With r2SCAN, we obtain for the (100) facet of yttrium iron hydride YFeH4 (Cmcm) an adsorption energy of whole H2 in r2SCAN of -0.45 eV. Calculations on the (001) facet of zirconium tantalum nitride ZrTaN (P4/nmm) with r2SCAN (remark: on (001), next to Zr) yield a barrier to splitting adsorbed CO2 in r2SCAN of 1.47 eV, a barrier to splitting gaseous CO2 in r2SCAN of 0.305 eV and a transition-state energy for splitting CO2 in r2SCAN of 0.30 eV. Calculations on the indium aluminum antimonide InAl2Sb3 (Cc) with r2SCAN yield a shear modulus of 29 GPa and a Young's modulus of 73 GPa. Calculations on the (2-1-12) facet of SrGeTeO6 (P312) with r2SCAN yield a surface energy of 1.03 J/m2. With r2SCAN+U, scaled to measurement, we obtain for beta-MgMoO4 an energy of Mn²⁺'s emission from r2SCAN+U of 1.64 eV. With r2SCAN+rVV10, we obtain for AgW7Se16 (Cm) a volume of 21.2 Å³/atom. With r2SCAN, we obtain for the (111) facet of Heusler LiNi2Ge (Fm-3m) (spin-paired calculation) a surface energy of 1.28 J/m2. Calculations on ordered CdGeSb0.5As1.5 (C2) with r2SCAN+rVV10 yield a volume of 26.4 Å³/atom. Calculations on alumotantite (AlTaO4) with r2SCAN yield an elongation of the equilibrium shape of 1.07, a flatness of the equilibrium shape of 1.02, a share of the equilibrium shape on its main form of face of 28 %, a mean surface energy of the equilibrium shape of 1.434 J/m², a formation energy of a 5 nm particle of -3.093 eV per atom and a sphericity of the equilibrium shape of 0.93. With r2SCAN, at 300 K with vibrations, we obtain for LuNbC2 (R-3m) a volume at 300 K with vibrations by r2SCAN of 12.65 Å³ per atom. With r2SCAN+rVV10, we obtain for the (0001) facet of cesium strontium tin selenide Cs4SrSn3Se9 (R3) (remark: perhaps lowered by a distortion) a surface energy of 0.43 J/m2. With r2SCAN, we obtain for Sr6BiFe(BO3)6 (R-3) a density of 4.73 g/cm³, an energy above competing phases of -8 meV/atom and a cohesive energy of 6.11 eV/atom. With r2SCAN, we obtain for the (112) facet of VMo intermetallic (Cmmm) a surface energy of 3.13 J/m2. With r2SCAN, we obtain for Ta3Co5 (Cmcm) a volume of 13.3 Å³/atom. With PBEsol, we obtain for La2Zn5In intermetallic (Amm2) a shear modulus of 42 GPa and a Young's modulus of 105 GPa. With r2SCAN, we obtain for ThRhGa (P-62m) a volume of 20.3 Å³/atom. Calculations on Ho2TeS2 (Immm) with r2SCAN yield a bulk modulus of 53 GPa. Calculations on the terbium rhodium arsenide Tb4Rh7As6 (Im-3m) with r2SCAN yield a volume of 17.2 Å³/atom. With HSE06, we obtain for ordered AgGaTe1.5S0.5 (C2) a computed band gap of 1.43 eV. With the study of a molecule's splitting in DFT (r2SCAN, on a path from the gas that only a learned potential relaxed), we obtain for the (101) facet of scandium nickel germanide Sc3NiGe2 (Pnma) (remark: on (101)) a barrier to splitting gaseous H2 in r2SCAN of 0 eV. With r2SCAN+D4, we obtain for SbTe2Se6 (C2/m) a volume of 27.6 Å³/atom. Calculations on RbNa3Li12Si4O16 (I4/m) with DD-r2SCANH with spin-orbit coupling yield an excess of the least direct gap over the band gap by DD-r2SCANH of 0.10 eV. Calculations on a sodium interstitial in wurtz-stannite Cu2CdSiS4 with r2SCAN, against HSE06's band edges yield a defect's donor level, below the conduction-band bottom of 0.25 eV and a defect's deepest level, from the nearer band edge of 0.25 eV. With r2SCAN+D4, we obtain for GeSe (Cmcm) a step in the vacuum level across a free layer of 0.00 eV. Calculations on Sc11VW12O48 (P2/m) with r2SCAN+U yield a bulk modulus of 219 GPa. Calculations on Ba2Sn intermetallic (Pnma) with r2SCAN yield a magnetic moment of 0.00 μB/atom. Calculations on ErMgAu intermetallic (P-62m) with r2SCAN (remark: 4f moments left out) yield a magnetic moment of 0.00 μB/atom. With G0W0@r2SCAN, we obtain for the magnesium zinc oxide Mg5ZnO6 (C2/m) (atoms: as cut) a computed band gap by G0W0 of 6.78 eV. Calculations on USb2O6 (C2/m) with r2SCAN+U+rVV10 yield a density of 7.26 g/cm³ and an energy above competing phases of 7 meV/atom. Calculations on an oxygen interstitial in magnesium silicide Mg3Si2 (P4/mbm) with r2SCAN yield a volume that one added O atom takes up of 1.8 Å³ and a change of the cell's net moment with one O atom added of 0.00 μB. Calculations on Ga35AlSe36 (P3m1) with HSE06+D3 yield a computed band gap of 1.76 eV. With r2SCAN, we obtain for the silver zinc gallium oxide AgZn2GaO4 (I-42m) a binding energy of a hydrogen-like donor of 29.0 meV, an orbital radius of a hydrogen-like donor of 25.0 Å and a static permittivity that screens a point charge of 9.9.